Task: estimate the HSE06 on r2SCAN geometries result for an O atom (bonded to 1 Ga and 3 Zn; 3.93 Å from the defect) at interstitial H (charge +1; as a hydroxyl; nearest metals Zn at 2.4 Å, In at 2.6 Å, In at 2.7 Å, Zn at 2.9 Å and Zn at 3.0 Å) in InGaZnO₄ quenched into the amorphous state at 3 K ps⁻¹ (remark: such values missed their lab check; a learned potential made the glass).
Answer: quadrupole coupling C_Q of ¹⁷O 1.97 MHz